Crystal & Symmetry & System & Functional & Remark & Result \\
\hline
Ta2TiMoSi4 & Pmm2 & +0.5% uniaxial strain along [010] & DFT-HSE06 & - & near-Fermi-level density of states (DOS, window half-width ≈ 0.2 eV) 0.298 states/eV per atom; strain energy per atom 0.316 meV per atom; uniaxial stress (tension positive) 1.281 GPa \\
ScCd$_2$Zn & Fm$\bar{3}$m & keeping the ScAu$_2$Zn lattice & DFT-r2SCAN & - & near-Fermi-level density of states (DOS, window half-width ≈ 0.2 eV) 0.306 states/eV per atom; mean magnitude of the group velocity on the Fermi surface 7.937 10⁵ m/s; VRH shear modulus G 37.54 GPa; isotropic Young's modulus in the Voigt–Reuss–Hill (VRH) scheme 101.6 GPa; elastic stiffness coefficient c$_{11}$ 136.2 GPa; elastic stiffness coefficient c$_{12}$ 105.2 GPa \\
C15 PuNi2 & Fd-3m & - & AM05 & doubtful: the run may have ended in a false, metastable or unconverged electronic or spin state & near-Fermi-level density of states (DOS, window half-width ≈ 0.2 eV) 3.132 states/eV per atom; largest on-site spin moment 0.000 μB \\
Pt$_2$Ti$_3$Si$_4$ & P3m1 & - & DFT-HSE06 & - & near-Fermi-level density of states (DOS, window half-width ≈ 0.2 eV) 0.644 states/eV per atom \\
ordered Hg$_{0.5}$Cd$_{0.5}$S$_{0.75}$Te$_{0.25}$ & P4mm & - & DFT-HSE06 & - & near-Fermi-level density of states (DOS, window half-width ≈ 0.2 eV) 0.116 states/eV per atom \\
NiAg$_3$InBi & P3m1 & - & DFT-r2SCAN & - & near-Fermi-level density of states (DOS, window half-width ≈ 0.2 eV) 0.392 states/eV per atom \\
Hf1 O6 Rh1 Sr2 & Fm-3m, cubic & pressurized to 10 GPa & DFT-r2SCAN & - & near-Fermi-level density of states (DOS, window half-width ≈ 0.2 eV) 0.483 states/eV per atom \\
Ta$_2$CoZn & P4/mmm & - & r2SCAN+rVV10 & - & near-Fermi-level density of states (DOS, window half-width ≈ 0.2 eV) 0.729 states/eV per atom; mean magnitude of the group velocity on the Fermi surface 3.492 10⁵ m/s \\
VGa & Cmcm & - & DFT-PBEsol & - & near-Fermi-level density of states (DOS, window half-width ≈ 0.2 eV) 0.592 states/eV per atom; mean magnitude of the group velocity on the Fermi surface 2.884 10⁵ m/s \\
A15 V$_3$Au & - & +1% strain applied along the [110] axis & BLYP & - & near-Fermi-level density of states (DOS, window half-width ≈ 0.2 eV) 1.784 states/eV per atom \\
Ba$_2$WTiO$_6$ & Fm$\bar{3}$m & keeping the Sr$_2$WTiO$_6$ lattice & r2SCAN+rVV10 & - & near-Fermi-level density of states (DOS, window half-width ≈ 0.2 eV) 0.270 states/eV per atom \\
BaSrAl4Ge4 & Cmmm & +3% shear strain between [100] and [001] & DFT-r2SCAN & doubtful: it relaxed to a cell whose proportions differ from the given one's by over 8% & near-Fermi-level density of states (DOS, window half-width ≈ 0.2 eV) 0.158 states/eV per atom; strain energy per atom 2.336 meV per atom; shear stress 1.096 GPa \\
Sr$_2$MgNbO$_6$ & C2/m & +1.5% (001) biaxial strain & DFT-r2SCAN & - & near-Fermi-level density of states (DOS, window half-width ≈ 0.2 eV) 0.612 states/eV per atom; strain energy per atom 4.162 meV per atom; mean in-plane normal stress in the tension-positive convention 3.675 GPa \\
MnGeS4 & C2/m & - & DFT-r2SCAN & - & near-Fermi-level density of states (DOS, window half-width ≈ 0.2 eV) 0.115 states/eV per atom; spin polarization ratio near the Fermi energy 11.04 %; largest on-site spin moment 3.065 μB \\
Nb2Ti3V4 & P-3m1 & -1% biaxial strain in the (0001) plane & r2SCAN+SOC & - & near-Fermi-level density of states (DOS, window half-width ≈ 0.2 eV) 1.245 states/eV per atom; strain energy per atom 1.467 meV per atom; mean in-plane normal stress in the tension-positive convention -1.544 GPa \\
Al3NbMo4 & P4/mmm & -1% biaxial strain in the (100) plane & DFT-PBEsol & - & near-Fermi-level density of states (DOS, window half-width ≈ 0.2 eV) 0.617 states/eV per atom; strain energy per atom 4.358 meV per atom; mean in-plane normal stress in the tension-positive convention -4.342 GPa \\